r2SCAN meta-GGA gives AgIn2O4 in Fd-3m, #227 a total magnetic moment per atom of 0.14 μB/atom.